Calculated properties

[DFT-r2SCAN] KZnAlF6 (No. 62): unsigned quadrupole coupling constant (QCC) of Zn = 15.8 MHz, highest zero-field quadrupole resonance frequency of the Zn nuclei = 4.46 MHz, Vzz at the Al nucleus = 1.34 ×10²¹ V/m², ηQ(Al) = 0.21, unsigned quadrupole coupling constant (QCC) of Al = 4.76 MHz, highest zero-field quadrupole resonance frequency of the Al nuclei = 1.41 MHz
[DFT-r2SCAN] Li2AcInS4 (No. 121): unsigned quadrupole coupling constant (QCC) of S = 12.6 MHz, highest zero-field quadrupole resonance frequency of the S nuclei = 6.49 MHz